Calculated properties

## amorphous InGaZnO4 of low density (5.53 g/cm³), In atom (bonded to 6 O at 2.12 to 2.29 Å), defect-free, quenched sample 1
LAK on r2SCAN geometries results
remark: such values missed their lab check, which had only other elements; a learned potential made the glass
quadrupole coupling C_Q of ¹¹⁵In: 194 MHz

## amorphous InGaZnO_x (In/Ga/Zn molar ratio 4/2/3), In atom (with a share of the trapped electrons; neighbours O at 2.20, 2.21, 2.33, 2.37 and 2.39 Å; nearest metal In at 3.18 Å; 2.86 Å from the defect) at interstitial H (charge -1; as a hydroxyl; nearest metals Zn at 2.5 Å, In at 2.7 Å, In at 2.7 Å, In at 2.9 Å and Ga at 3.1 Å)
HSE06 on r2SCAN geometries results
remark: such values missed their lab check, which had only other elements; a learned potential made the glass; it may ionize in a larger cell; metals trap two of the electrons, and in HSE06 such forms are almost never as stable as charge +1; the sign means little, as η is near 1
quadrupole coupling C_Q of ¹¹⁵In: 82 MHz
field-gradient asymmetry η: 0.88